Calculated properties

Calculations on Mg on Hf's site next to a vacancy of O in monoclinic HfO2 (P21/c) (charge +1, spin 1/2, on the O site with 3 Hf at a mean 2.08 Å, about C1 symmetry, nucleus: Hf with 7 O at 2.08 to 2.29 Å, 3.88 Å from the atom with the most spin) with HSE (remark: this charge is never the stable one) yield a net spin on the atom (in its Voronoi cell) of -0.002 electrons and a net d spin on the atom (in its PAW sphere) of -0.001 electrons.
Calculations on an interstitial Al atom (Alᵢ) in diamond cubic Si (Fd3̄m) (charge +2, spin 1/2, about Td symmetry, nucleus: Si with 4 Si at 2.36 to 2.43 Å and 1 Al at 2.48 Å, 2.48 Å from the atom with the most spin, mean of 4 alike) with PBEsol on HSE06 geometries (remark: another electronic state than HSE06's; not a gapped ground state in this method) yield a net spin on the atom (in its Voronoi cell) of 0.003 electrons.